Simulation summary

Calculations on Sr2SnWO6 (Cmc2_1) with r²SCAN yield a volumetric mass density of 5.18 g/cm^3, a decomposition energy (negative if stable) of 131 meV per atom and a crystal binding energy relative to isolated atoms of 5.73 eV per atom.